## Mg2SnSiN4 (P2_1, no. 4), neutral vacancy on the Mg sublattice (V_Mg) (site 2 of 2), 32 atoms per supercell
ωB97X results
computed highest occupied to lowest unoccupied eigenvalue gap: 6.198 eV
M_tot per cell: 2 Bohr magnetons
maximum atom-resolved spin moment: 0.593 Bohr magnetons

## LaAuGa2Al4 (P4/mmm)
r2SCAN results
unit cell dimension a: 4.364 Å
unit-cell parameter c: 8.143 Å

## high-pressure clinoenstatite (magnesium metasilicate) (C2/c, no. 15), C replacing O (C_O) (4-fold site), 4.17% C doping
AM05 results
remark: doubtful
computed maximum gap around the Fermi energy: 1.866 eV
experiment: undoped MgSiO3 (enstatite, Pbca): band gap = 8.8 eV (300 K, normal-incidence specular reflectance)

## hexagonal digallium trisulfide (P6_1, no. 169), Mn replacing Ga (Mn_Ga) (site 1 of 2), 1 in every 12 substituted
TASK results
computed maximum gap around the Fermi energy: 2.317 eV
computed highest occupied to lowest unoccupied eigenvalue gap: 0.700 eV
experiment: undoped Ga2S3 (Cc): band gap = 2.8 eV

## TaB (Fm-3m)
MS-PBEl results
density of states within about 0.4 eV of the Fermi energy: 0.197 states/eV per atom

## VAl4O7 (Cmcm, no. 63), neutral vacancy on the vanadium sublattice (v_V), 48 atoms per supercell
r2SCAN+D3(BJ) results
M_tot per cell: 7 Bohr magnetons
maximum atom-resolved spin moment: 2.041 Bohr magnetons

## Cu2C3S3 (P-1, no. 2), Sn replacing S (Sn_S) (site 2 of 3), 1 in every 12 substituted
PBEsol results
density of states within about 0.4 eV of the Fermi energy: 0.240 states/eV per atom

## Ca2Pt3PdZn4 (C222, no. 21), Al replacing Zn (Al_Zn) (site 2 of 3), 1 in every 12 substituted
r2SCAN results
unit cell dimension a: 5.904 Å
b lattice parameter: 5.894 Å
unit-cell parameter c: 10.59 Å
avg. dopant–NN distance (4 neighbors): 2.480 Å
change in average atomic volume: 0.129 %

## MoCS (Cmc2_1, no. 36), (010) facet, thickness t = 20.2 Å
PBEsol results
density of states within about 0.2 eV of the Fermi energy: 0.414 states/eV per atom

## B3PAsSb (Cm, no. 8), (010) facet, thickness t = 5.1 Å
HSE06 results
remark: doubtful
work function Φ: 5.75 eV

## Ag3Cu2Al3 (R3m, no. 160), (11-20) facet, thickness t = 7.1 Å
EAM (force field) results
surface energy σ: 1.18 J/m^2

## VMo3 (Immm, no. 71)
r2SCAN results
density of states within about 0.2 eV of the Fermi energy: 0.479 states/eV per atom
mean Fermi velocity ⟨vF⟩: 7.095 10⁵ m/s